DFT results

| Crystal | Symmetry | Case | Functional | Remark | Result |
|---|---|---|---|---|---|
| monoclinic Ni3Bi4 | C2/m | +3% biaxial strain in the (001) plane, other dimensions held | SevenNet-l3i5 (machine-learned potential) | - | energy difference ΔE with respect to the unstrained lattice 18.82 meV atom⁻¹; average of the two in-plane principal stresses (tension taken as positive) 4.362 GPa |
| gamma-indium monoselenide | R3m | +1.6% uniaxial strain along [11-20] | LDA | doubtful: it includes the strain energy of another functional's geometry | energy difference ΔE with respect to the unstrained lattice 2.593 meV atom⁻¹ |
| Zn2SSe | P-4m2 | -1.2% uniaxial strain along [001] | LDA | - | energy difference ΔE with respect to the unstrained lattice 0.510 meV atom⁻¹; stress along the uniaxial loading direction (positive for tension) -0.681 GPa |
| trigonal SnPt2S3Se3 | P3m1 | +0.75% uniaxial strain along [11-20] | PET-OMat-S+D3(BJ) (machine-learned potential) | doubtful: it relaxed to a cell whose proportions differ from the given one's by over 8% | energy difference ΔE with respect to the unstrained lattice 0.444 meV atom⁻¹; stress along the uniaxial loading direction (positive for tension) 0.947 GPa |
| trigonal ScGe2SbTe5 | P3m1 | +2% biaxial strain in the (0001) plane | rev-vdW-DF2 | - | energy difference ΔE with respect to the unstrained lattice 5.819 meV atom⁻¹; average of the two in-plane principal stresses (tension taken as positive) 1.520 GPa |
| rhombohedral ordered Ga0.5Al0.5P | R3m | +4.5% biaxial strain in the (0001) plane | PW91 | - | energy difference ΔE with respect to the unstrained lattice 44.54 meV atom⁻¹; average of the two in-plane principal stresses (tension taken as positive) 7.027 GPa |
| In5N2Sb3 | I-4m2 | +1.6% biaxial strain in the (001) plane | PET-OMat-S (machine-learned potential) | - | energy difference ΔE with respect to the unstrained lattice 2.725 meV atom⁻¹; average of the two in-plane principal stresses (tension taken as positive) 0.975 GPa |
| In2Ga3As5 | C2 | -2.4% uniaxial strain along [100] | SevenNet-l3i5 (machine-learned potential) | - | energy difference ΔE with respect to the unstrained lattice 3.076 meV atom⁻¹; stress along the uniaxial loading direction (positive for tension) -1.546 GPa |